Q: What does r2SCAN meta-GGA give for Ca1 Ge1 Zn1 in P-6m2?
A: The mean Bader charge on calcium atoms is 1.42 e, the mean Bader charge on zinc atoms is -0.17 e and the mean Bader charge on germanium atoms is -1.25 e.

Task: estimate the r2SCAN meta-GGA result for Al4 V2 Y1 in I4/mmm (remark: metallic, and in good metals electrons carry most of the heat).
Answer: electronic contribution to the thermal conductivity at 300 K (Wiedemann–Franz law) 28 W/(m·K), bulk modulus divided by modulus of rigidity 1.24, longitudinal wave velocity 7.17 km/s, shear-wave speed c_s 4.47 km/s, average sound velocity 4.92 km/s, Debye temperature T_D 569 K and lower limit of lattice thermal conductivity 1.3 W/(m·K)

Task: estimate the r2SCAN meta-GGA result for Ca1 Ge4 O12 Y2 in Cmme.
Answer: ΔE(VB1–VB2) 0.00 eV

Q: What does r2SCAN meta-GGA give for Sr2In17 in R-3m?
A: The Sr 4d PDOS at E_F (states/eV/Sr atom) is 0.28, the In 5s PDOS at E_F (states/eV/In atom) is 0.085 and the In 5p PDOS at E_F (states/eV/In atom) is 0.29.

Task: estimate the r2SCAN+U result for Mg2 Mo1 Nb2 O8 in C2/c.
Answer: energy separation between the spin-up and spin-down valence band maxima 1.81 eV and energy separation between the spin-up and spin-down conduction band minima 0.12 eV

Task: estimate the r2SCAN meta-GGA result for Ag1 Mn1 S4 Zr1 in Imma.
Answer: V/N 21.1 Å^3/atom

Task: estimate the r2SCAN shifted to the HSE06 gap result for F5 In3 O2 in Pnma.
Answer: refractive index at 589 nm for light polarized along a 1.81, index of refraction for b-polarized light (589 nm) 1.78 and refractive index at 589 nm for light polarized along c 1.76

Task: estimate the r2SCAN meta-GGA result for PZT 60/40 in Cm.
Answer: conduction-band effective mass along b 1.2 m_0, effective electron mass at 3° to the a direction 2.5 m_0 and m_e* at 3° from the ab-plane normal 10 m_0